crystal, symmetry, system, functional, remark, result
Al5W, "P6322, no. 182", "N in an interstitial position complexed with a missing Al atom, vacancy on the 2d Al site", LAK + defect scattering theory, "not checked against measurements; only the initial slope, as a whole at.% may add far less; probably only metastable against splitting into two defects", orientationally averaged specific residual resistivity (dilute limit) 55.6 μΩ cm per at.%
"indium gallium oxide (amorphous, 3 In per 1 Ga)", -, "In atom (bonded to 5 O and 1 H; to 6 O without the defect; 2.18 Å from the defect) at an O vacancy holding one H (charge +1; as H on metal; the missing O was bonded to 3 In and 1 Ga; nearest metals Ga at 2.0 Å, In at 2.1 Å, In at 2.2 Å, In at 2.4 Å and In at 3.6 Å)", HSE06 on r²SCAN geometries, "such values missed their lab check, which had only other elements; a learned potential made the glass", indium-115 quadrupolar coupling C_Q 233 MHz
"indium zinc oxide (amorphous, 5 In per 1 Zn)", -, "O atom (bonded to 4 In at 2.09 to 2.26 Å), defect-free, quenched sample 5", r2SCAN meta-GGA, "such values missed their lab check; a learned potential made the glass; the sign means little, as η is near 1", electric quadrupole coupling constant C_Q of the O-17 nucleus -1.78 MHz; quadrupole asymmetry parameter η 0.98
single F atom with free-standing graphene containing a 21.8° tilt boundary of 5- and 7-membered rings, -, -, r²SCAN+rVV10, barely checked against measurements, "adsorption energy E_ads at the most favourable site (referenced to the free atom, positive means bound) 2.11 eV; deepest-site energy referenced to half the gas-phase F2 energy, negative if favorable -1.27 eV; energy relative to an adatom on the pristine sheet, at its deepest site -0.59 eV"
baddeleyite-type HfO2, -, "substitutional Si on the Hf site complexed with substitutional W on the Hf site, net spin 1 μB at charge +3 and 0 μB at charge +2", HISS, the same atoms are lower as another defect; the host itself traps this carrier about as well; this method missed its lab check, triple donor level (2+/3+) above Ev 0.65 eV; triple donor level (2+/3+) below Ec 5.93 eV
"indium gallium oxide (amorphous, 2 In per 1 Ga)", -, "O atom (bonded to 2 In and 2 Ga; 3.32 Å from the defect) at an O vacancy (charge +2; the missing O was bonded to 2 In and 1 Ga; nearest metals Ga at 2.6 Å, In at 2.6 Å, In at 2.8 Å, In at 3.2 Å and In at 3.4 Å)", r2SCAN meta-GGA, such values missed their lab check; a learned potential made the glass; includes a lasting rearrangement of the glass, electric quadrupole coupling constant C_Q of the O-17 nucleus -2.18 MHz; quadrupole asymmetry parameter η 0.44
interstitial H near the interface of Si3N4 with GaN of either polarity, -, "2.3 Å into the GaN from interface 1, the Ga face, (0001), of GaN against Si3N4, bonded to 1 N at charge +1, bonded to 2 Ga at charge -1", HSE06 hybrid DFT, one site in one model; a metastable level; this method missed its lab check, "vertical charge transition level above the GaN VBM (charge 0 → -1) 2.94 eV; reorganization energy in the final charge state, q = 0 → -1 1.05 eV; vertical charge transition level above the GaN VBM (charge -1 → 0) 1.03 eV; reorganization energy in the final charge state, q = -1 → 0 0.85 eV; 1D configuration coordinate offset ΔQ, charge states 0/-1 2.1 amu^½ Å"
IrSi, "Pnma, no. 62", substitutional Mn on the Ir site, optB86b-vdW on r²SCAN geometries, not checked against measurements, dissolution energy of Mn with elemental bulk Mn and Ir as reference states 0.57 eV
gas-phase reaction MoO2(acac)2 + cyclo[NHSiH2NHSiH2] → MoO2(cyclo[NSiH2NHSiH2])(acac) + Hacac, -, "second reactant: a molecular model of a silazane ring of two Si; surface modeled: silicon nitride; Hacac: acetylacetone (enol), acac: acetylacetonate", ωB97M-V//ωB97X-D3(BJ) (ωB97X-V for some structures), not checked against measurements; the saddle lies below the separated products; a structure keeps a stray imaginary mode, ΔH‡(298 K) relative to separated reactants on the singlet surface 7.0 kJ mol⁻¹
inward diffusion of Cl at the Si-terminated tetragonal MoSi2(112) surface, -, "1.2 Cl atoms/nm², from its most stable site up to 2.15 Å deep to that 2.15 to 4.3 Å deep", RPBE on rescaled rev-vdW-DF2 geometries, "not checked against measurements; a host atom moved far off its site; metastable, as a structure with a displaced host atom lies over 1 eV lower; the saddle leads to a state with a displaced host atom; not the effective barrier, as the route passes a lower minimum that would trap the atom", ETS − EIS without zero-point energy 1.06 eV
HfNF2 + H → HfNF + HF reaction with all species adsorbed on Hf/N-terminated HfN(100), -, -, optB88-vdW//rev-vdW-DF2, "the same calculation in rev-vdW-DF2 missed its lab check; freeing the products takes more than this barrier; the path's real top is probably higher; a lower minimum lies just before the saddle; only an estimate, as no saddle converged; a reactant or product has no intact minimum", activation barrier with respect to the separately adsorbed reactants 2.72 eV
unmodified GaN (10-10) surface, -, "ordered monolayer of the carboxylic acid C19H38O2 (R-COOH → RCOO* + H*, R = octadecyl, H* on a surface anion)", optB88-vdW on rev-vdW-DF2 geometries, this kind of calculation missed its lab check, SAM packing density with the lowest energy per adsorbate (2.43 vs 3.04 vs 4.06) 3.04 molecules/nm²
gaseous Mg(CF3)2, -, name: bis(trifluoromethyl)magnesium, binary-encounter-Bethe (BEB) theory on Hartree-Fock orbitals with an ωB97M-V threshold, not checked against measurements; its ionization threshold is unsure, electron energy at the ionization cross section maximum 114 eV
β-Si3N4(0001) with 6.0 NH2 and 6.0 NH per nm², -, "etch step (*N)2TiF2 + HF(g) → (*N)TiF3 + *NH (HF breaking the Ti-N back bond; once the site has reacted with 1 HF; Ti in place of the reacting Si atom; the site also has a dative bond to *NH2), 1.50 nm² cell", rev-vdW-DF2//r²SCAN+rVV10, not checked against measurements, pre-reaction adsorption energy (negative = favorable) -0.83 eV
amorphous oxide with a metal composition of In:Ga:Zn = 3:1:2, -, "In atom (bonded to 6 O; 3.25 Å from the defect) at interstitial H (charge -1; as H on metal; nearest metals Zn at 1.7 Å, In at 1.9 Å, In at 2.2 Å, In at 2.8 Å and In at 3.2 Å)", LAK on r²SCAN geometries, "such values missed their lab check, which had only other elements; a learned potential made the glass; usually not the lowest form at this charge", indium-115 quadrupolar coupling C_Q 200 MHz
TiSi2, "P6222, no. 180", "C40 structure, in tension along [2-1-10], other stresses relaxed", r2SCAN meta-GGA, this method missed its lab check, ideal tensile strength σ_ideal at the first Cauchy stress maximum 24.6 GPa; theoretical strength as a fraction of the modulus of elasticity E 0.076